Simulation summary

With DFT (PBEsol), we obtain for PtAuBi2 (R-3m) a formation energy of -0.07 eV atom⁻¹.
Calculations on Ti3Ru2Pt (101) (P4/mmm, #123) (8.8 Å thin film) with HSE06 hybrid DFT yield a theoretical bandgap of 0.00 eV.
With r2SCAN meta-GGA, we obtain for silicon at the carbon position in Cr4GeC2As (P-6m2, #187) (1/8 substitution) an average DOS within approximately ±0.4 eV of the Fermi level of 0.567 states/eV per atom, a spin polarisation of the electronic states near the Fermi level of 28.90 %, a total spin moment m_s of the cell of 30.43 Bohr magnetons and a largest local spin magnetic moment μ_spin of 2.511 Bohr magnetons.
With DFT-LDA, we obtain for TlCdAsBr6 (11-20) (P312, #149) (10.4 Å thin film) an electron affinity χ of 3.86 eV.
With WC, we obtain for the (100) surface of NbW2Mo8 (C2/m) (11.2 Å film) an average DOS within approximately ±0.2 eV of the Fermi level of 0.784 states/eV per atom.
With BLYP, we obtain for the (10-10) surface of Sc2Ir3Zn (P-3m1) (11.5 Å film) a specific surface energy of 1.80 J/m^2.
Calculations on ZrPt4S5Se5 (Cm, #8) with r2SCAN+D3(BJ) yield an average interlayer spacing of 5.629 Å.
Calculations on a neutral vacant niobium site in NbFe2 (Fd-3m, #227) (iron-rich, 24 atoms/cell) with optB88-vdW (remark: doubtful: it includes the strain energy of another functional's geometry) yield a defect formation enthalpy ΔH_f of 2.33 eV.
Calculations on a neutral arsenic antisite on the indium site (site 2 of 3) in In3AlN3As (P3m1, #156) (32-atom cell, μ_i = μ_i(pure element)) with SevenNet-0 (machine-learned potential) yield a defect formation enthalpy ΔH_f of 1.53 eV.
With HSE06 hybrid DFT, we obtain for BiInSe3 (100) (Pnma, #62) (9.8 Å thin film) a theoretical minimum direct energy gap of 1.576 eV.
Calculations on ordered Zr0.5Ti0.5Mn2 (10-10) (P-3m1, #164) (8.3 Å thin film) with HSE06 hybrid DFT (remark: doubtful: it includes the strain energy of another functional's geometry) yield a specific surface energy of 2.49 J/m^2.
Calculations on a neutral germanium antisite on the carbon site in Y3GeC (Cmcm, #63) (30-site supercell) with r2SCAN meta-GGA yield an average outward displacement of the defect's nearest neighbors of 0.225 Å and a max. displacement of host atoms of 0.271 Å.
Calculations on gold at the silver position (site 1 of 3) in Ag5In3 (Cmmm, #65) (1/20 substitution) with optB88-vdW (remark: doubtful: it includes the strain energy of another functional's geometry) yield a ΔE_sub of -0.21 eV.
With optB86b-vdW, we obtain for WTiSiGe3 (100) (C2, #5) (10.5 Å thin film) (remark: doubtful: it includes the strain energy of another functional's geometry) a specific surface energy of 1.61 J/m^2.
With BEEF-vdW, we obtain for Ti substituting for Al in MoAl12 (Im-3) (4.17% Ti) an average DOS within approximately ±0.4 eV of the Fermi level of 0.411 states/eV per atom.
Calculations on thortveitite-type Ca2As2O7 (110) (16.6 Å thin film) with PBEsol+D3(BJ) (remark: doubtful: the cells may differ in a second way, such as a distortion that only some of them made, so their differences needn't come from the stated change) yield an E_vac − E_VBM of 6.48 eV.